[PBEsol on rescaled r2SCAN geometries] TiSi in Pnma, No. 62, B trapped at a vacancy of Ti, B coordinated by 3 Si and 6 Ti, host Si displaced from the lattice sites (remark: not checked against measurements): Eb of interstitial B to the vacancy (no ZPE, Eb > 0 for attraction) = 1.38 eV, vacancy trap binding energy for the boron interstitial (attraction positive, r2SCAN ZPVE included) = 1.40 eV
[PBEsol on rescaled r2SCAN geometries] NiSi in Pnma, No. 62, B trapped at a vacancy of Si, 6 Ni and 2 Si around the boron atom (remark: not checked against measurements): Eb of interstitial B to the vacancy (no ZPE, Eb > 0 for attraction) = 2.54 eV, vacancy trap binding energy for the boron interstitial (attraction positive, r2SCAN ZPVE included) = 2.57 eV
[RPBE on rescaled r2SCAN geometries] Rh in Fm-3m, B trapped at a vacancy, B next to 5 Rh (remark: not checked against measurements): Eb of interstitial B to the vacancy (no ZPE, Eb > 0 for attraction) = 0.42 eV, vacancy trap binding energy for the boron interstitial (attraction positive, r2SCAN ZPVE included) = 0.45 eV
[r2SCAN+rVV10 on rescaled r2SCAN geometries] Mo in Im-3m, No. 229, B trapped at a vacancy, nearest neighbors of B: 13 Mo (remark: not checked against measurements): Eb of interstitial B to the vacancy (no ZPE, Eb > 0 for attraction) = 2.84 eV, vacancy trap binding energy for the boron interstitial (attraction positive, r2SCAN ZPVE included) = 2.93 eV
[RPBE on rescaled r2SCAN geometries] RhAl in Pm-3m, No. 221, B trapped at a vacancy of Al, 4 Rh and 1 Al around the boron atom (remark: not checked against measurements): Eb of interstitial B to the vacancy (no ZPE, Eb > 0 for attraction) = 2.42 eV, vacancy trap binding energy for the boron interstitial (attraction positive, r2SCAN ZPVE included) = 2.47 eV
[r2SCAN+rVV10 on rescaled r2SCAN geometries] Al3Sc in Pm-3m, No. 221, B trapped at a vacancy of Al, 4 Al and 4 Sc around the boron atom (remark: not checked against measurements): Eb of interstitial B to the vacancy (no ZPE, Eb > 0 for attraction) = 0.87 eV, vacancy trap binding energy for the boron interstitial (attraction positive, r2SCAN ZPVE included) = 0.94 eV